According to PBE, Li4MnCo3O8 (space group P2/m, no. 10) has a net magnetization of 0.37 μB/atom.
At the PBE+D3(BJ) level, CdGeBr6 (space group R3) shows a calculated energy band gap of 1.29 eV.
At the PW91 level, filled skutterudite LaRu4As12 (space group Im-3) (remark: doubtful) shows a density of electronic states g(E) within roughly 0.4 eV on either side of the Fermi level of 0.258 states/eV per atom.
At the PBEsol level, TaNb3As2P2 (space group Pmm2, no. 25) (ε_biax = -2.4% in the (001) plane) shows an E_strain of 22.38 meV per atom and an average in-plane stress (tensile positive) of -9.031 GPa.
At the LDA level, a 2D sheet of CdTeMoO6 (uniaxial strain ε_yy = +3%, y in-plane and ⊥ shortest lattice vector) shows an ionization potential of 8.14 eV.
At the SevenNet-0 (machine-learned potential) level, Pb2SeSO6 (space group Pm) (+1% biaxial strain in the (010) plane) shows an average volume per atom of 16.4 Å3/atom.
At the PBEsol level, Hf2ZrTiSi4 (space group Pm, no. 6) shows an a of 5.175 Å, a lattice constant b of 3.728 Å, a lattice parameter c of 6.775 Å, a ρ of 7.729 g/cm^3, an average distance from each atom to its closest neighbor of 2.548 Å and a ∠(a, c) of the conventional cell of 90.61 degrees.
At the r2SCAN level, Ti4CoNiCu2 (space group P4mm, no. 99) (ε_biax = +2.4% in the (110) plane) shows a density of electronic states g(E) within roughly 0.2 eV on either side of the Fermi level of 0.751 states/eV per atom, a spin polarization near E_F of -15.17 % and a largest on-site spin moment of 1.556 μ_B.
According to PBEsol, ordered AlAs0.5Sb0.5 (space group R3m, no. 160) has an average volume per atom of 26.0 Å3/atom.
At the r2SCAN level, a sheet of RuO2 shows an average distance from each atom to its closest neighbor of 1.991 Å, a distance between the outermost atomic planes of 1.796 Å, an a of 3.078 Å and a mean Ru-site bond distance (CN = 6) of 1.991 Å.
At the vdW-DF-cx level, ordered In0.5Ga0.5P (space group R-3m, no. 166) shows a calculated energy band gap of 0.00 eV. In experiments on In0.5Ga0.5P (phase not stated), the band gap is 1.83 eV (p-type).
At the LDA level, AuSbAsCl (space group P3m1, no. 156) shows a density of electronic states g(E) within roughly 0.4 eV on either side of the Fermi level of 0.449 states/eV per atom.
At the SevenNet-l3i5 (machine-learned potential) level, La2PtAlSn2 (space group Imm2) shows an average volume per atom of 26.8 Å3/atom.
At the PBE+D3+SOC level, InGaPSb (space group Pmm2) (remark: without LO-TO splitting) shows a highest-frequency Γ mode without LO–TO splitting of 300 1/cm.
According to SevenNet-l3i5 (machine-learned potential), B7N6Sb (space group I-4m2) has an elastic modulus C11 of 613.6 GPa, an elastic modulus C12 of 142.8 GPa, an elastic modulus C13 of 170.3 GPa, an elastic modulus C33 of 320.5 GPa and an elastic modulus C44 of -52.91 GPa.
At the PBEsol level, wurtzite magnesium telluride (space group P63mc, no. 186) shows a G_VRH of 11.10 GPa, a Young's modulus E in the Hill approximation of 30.25 GPa, an elastic modulus C11 of 52.49 GPa, an elastic modulus C12 of 30.89 GPa and an elastic modulus C13 of 26.47 GPa.